Compound & Symmetry & Case & Method & Remark & Result & lab value \\
\hline
Pb$_{8}$SeS$_{3}$Te$_{4}$ & R$\bar{3}$m & - & PBEsol & - & heat of formation -0.45 eV atom⁻¹ & - \\
ordered Mg$_{0.75}$Zn$_{0.25}$O & R$\bar{3}$m & (11$\bar{2}$0) surface plane, 4.5-Å-thick slab & r2SCAN+D4 & doubtful: it includes the strain energy of another functional's geometry & surface energy σ 2.51 J/m^2 & - \\
HfS$_{2}$ (hafnium disulfide) & - & neutral vacancy on the Hf sublattice (VHf) in a sheet, 36-atom supercell & HSE06 & doubtful: the step to a band edge, which was taken from another method's bands, may not hold here & work function 6.78 eV & - \\
ZrHfCO & R3m & (11$\bar{2}$0) surface plane, 6.5-Å-thick slab & r2SCAN & - & work function 3.23 eV & - \\
Ta2O5 & - & (010) film, about 13 Å thick & PBE & - & ionization potential 5.49 eV & - \\
ordered In$_{0.4}$Al$_{0.6}$As & C2 & neutral In-on-As antisite (InAs) (site 3 of 3), 40-atom cell, μ$_{i}$ = μ$_{i}$(pure element) & PET-OMat-S (machine-learned potential) & - & ΔE$_{f}$ 2.86 eV & - \\
W2Mo2S7Se & P3m1 & neutral Mo vacancy (site 1 of 2), 36-atom cell & r2SCAN+D3(BJ) & - & average nearest-neighbor outward relaxation at the defect site 0.066 Å; largest atomic shift in the host crystal 0.092 Å & - \\
zinc-blende GaP & F-43m & (110) surface, 7.8 Å film & LDA & - & surface energy σ 1.00 J/m^2 & surface energy = 1.5 J/m² (single crystal, (110) face, indentation bend fracture) \\
NiPtFeMo & P4mm & - & PBE & without LO-TO splitting & top zone-centre optical mode 244 cm-1 & - \\
YOI & P4/nmm & sheet, 2 layers & PBE+D3(BJ) & - & average nearest-neighbor distance ⟨d$_{NN}$⟩ 2.614 Å; vertical height h between the lowest and highest atoms 15.13 Å; average layer-to-layer distance 9.133 Å & - \\
C15b Laves phase SnCu$_{4}$Mg & - & neutral vacancy on the Cu sublattice (VCu), 24-atom supercell & r2SCAN & - & DOS within ~0.4 eV of E$_{F}$ 0.276 states/eV per atom & - \\
GeS$_{2}$ (germanium disulfide) & P4$_{2}$/nmc & isolated sheet, 1-layer & LDA & - & cleaving energy 0.27 J/m^2 & - \\